DFT results

Si substituting for Al in Sc5In2Al (Fmmm) (1 in 4) was studied in DFT-PBEsol (remark: doubtful: it relaxed to a cell whose proportions differ from the given one's by over 8%), where its substitution energy E_sub equals -0.45 eV.

Within r²SCAN-L, tin at the antimony position (Sn_Sb) in orthorhombic Sb2Te3 (antimony tritelluride) (#43) (1-in-12 replacement) (remark: doubtful: it includes the strain energy of another functional's geometry) is found to have a substitution energy E_sub of -0.33 eV.

Si substituting for Al in In2AlPSb2 (I-4m2) (1 in 5) was studied in DFT (LDA) (remark: doubtful), where its substitution energy E_sub equals 1.24 eV.

Within DFT-PBEsol, antimony at the tellurium position (Sb_Te) (site 1 of 2) in monoclinic Cd6SSe3Te2 (#6) (1-in-8 replacement) (remark: doubtful) is found to have a substitution energy E_sub of 1.45 eV.

Within DFT-PBEsol, mercury at the aluminum position (Hg_Al) in orthorhombic ScAlN2 (#26) (1-in-8 replacement) is found to have a substitution energy E_sub of 5.73 eV.

Iron at the ruthenium position (Fe_Ru) in tetragonal V5RuGe2 (#115) (1-in-4 replacement) was studied in DFT-HSE06, where its substitution energy E_sub equals 2.28 eV.

Within DFT-HSE06, Hf substituting for V in Ag2VAsO6 (P-1) (1 in 4) (remark: doubtful: it includes the strain energy of another functional's geometry) is found to have a substitution energy E_sub of -1.19 eV.

Selenium at the sulfur position (Se_S) (site 4 of 4) in trigonal PbZnS2 (#156) (1-in-16 replacement) was studied in PET-OMat-S (machine-learned potential) (remark: doubtful: it includes the strain energy of another functional's geometry), where its substitution energy E_sub equals -0.09 eV.

Within DFT-r2SCAN, indium at the aluminum position (In_Al) (site 1 of 7) in monoclinic GaAl7N7As (#6) (1-in-14 replacement) is found to have a substitution energy E_sub of 2.82 eV.

Antimony at the tin position (Sb_Sn) (site 2 of 3) in monoclinic SnGeTe2 (#5) (1-in-9 replacement) was studied in DFT-PBEsol (remark: doubtful), where its substitution energy E_sub equals 0.75 eV.

Pd substituting for As in Cu3AsS4 (P-43m) (1 in 4) was studied in rev-vdW-DF2 (remark: doubtful: it includes the strain energy of another functional's geometry), where its substitution energy E_sub equals -0.02 eV.

Within DFT-HSE06, silver at the indium position (Ag_In) in tetragonal RuIn2 (#123) (1-in-16 replacement) is found to have a substitution energy E_sub of 0.92 eV.

Strontium at the barium position (Sr_Ba) in orthorhombic BaMgTe2O7 (#40) (1-in-4 replacement) was studied in DFT-r2SCAN, where its substitution energy E_sub equals 0.25 eV.

Within DFT-PBEsol, hafnium at the titanium position (Hf_Ti) (8-fold site) in Mn5Si3-type pentatitanium trisilicide (1-in-30 replacement) is found to have a substitution energy E_sub of 0.69 eV.

Bismuth at the germanium position (Bi_Ge) in rhombohedral Ca4Ag3Ge (#166) (1-in-4 replacement) was studied in DFT (LDA), where its substitution energy E_sub equals -0.54 eV.

Within DFT-r2SCAN, silver at the cadmium position (Ag_Cd) (site 4 of 6) in trigonal Cd6STe5 (#156) (1-in-18 replacement) is found to have a substitution energy E_sub of 1.48 eV.

Within PET-OMat-S (machine-learned potential), germanium at the phosphorus position (Ge_P) (8-fold site) in monoclinic Sr3Cd2P4 (#12) (1-in-16 replacement) is found to have a substitution energy E_sub of 1.01 eV.

Within DFT-HSE06, phosphorus at the germanium position (P_Ge) (next to 2 Ge and 2 Sn) in tetragonal SnGe (#115) (1-in-16 replacement) (remark: doubtful) is found to have a substitution energy E_sub of 0.40 eV.

Zr substituting for Hf in Hf3Ti3GeSi2 (P31m) (1 in 9) was studied in DFT-PBEsol, where its substitution energy E_sub equals -0.15 eV.

Zn substituting for Ni in Pt5NiP (P4/mmm) (1 in 4) was studied in DFT-r2SCAN (remark: doubtful), where its substitution energy E_sub equals -2.27 eV.

Aluminum at the gallium position (Al_Ga) in tetragonal NbAgGa2 (#123) (1-in-16 replacement) was studied in DFT-PBEsol, where its substitution energy E_sub equals -0.09 eV.

Ga substituting for V in wolframite-type InVO4 (P2/c) (1 in 4) was studied in DFT-r2SCAN, where its substitution energy E_sub equals 6.26 eV.

Platinum at the cobalt position (Pt_Co) in cubic TiCoNiZn (#216) (1-in-8 replacement) was studied in WC (remark: doubtful: it includes the strain energy of another functional's geometry), where its substitution energy E_sub equals -0.75 eV.

Within DFT-r2SCAN, Se substituting for Zn in Zn2SiO4 (I-42d) (1 in 12) is found to have a substitution energy E_sub of 5.45 eV.